Computed values

## Zr6InBi [Amm2]
r²SCAN results
optical dielectric constant (real part, 633 nm): 2.8
imaginary part of the relative permittivity at 633 nm: 22

## ordered ZrAs0.5P0.5 [P6_3/mmc]
r²SCAN results
average interband contribution to Im(ε) in the 800–2500 nm range: 34